| crystal | space group | system | method | remark | density of states within about 0.4 eV of the Fermi level [states/eV per atom] |
|---|---|---|---|---|---|
| Y5Fe2 | #15 | - | DFT (PBEsol) | - | 1.050 |
| Zn3Ga5 | #166 | silver on the zinc site (Ag_Zn), 1/12 substitution | HSE12s | doubtful | 0.314 |
| ordered W0.5Mo0.5Ge0.5Si1.5 | #123 | tantalum on the tungsten site (Ta_W) (next to 2 Ge and 8 Si), 1/8 substitution | hybrid DFT (HSE06) | - | 0.121 |
| Ba2RuRhGe2 | #115 | nickel on the rhodium site (Ni_Rh), 1/4 substitution | WC | - | 0.606 |
| La5AgSn2 | I4/mmm | neutral La-on-Sn antisite, 32-atom cell | DFT-LDA | - | 1.081 |
| Au5Ag3In6Sn2 | Pmm2 | neutral In-on-Ag antisite (site 3 of 3), 32-atom cell | HSE12s | - | 0.271 |
| Hf2FeSi2 | #12 | arsenic on the silicon site (As_Si) (next to 1 Fe, 7 Hf and 1 Si), 1/12 substitution | hybrid DFT (HSE06) | - | 0.341 |
| LaRhGa | #129 | zinc on the gallium site (Zn_Ga), 1/8 substitution | DFT (PBEsol) | - | 0.718 |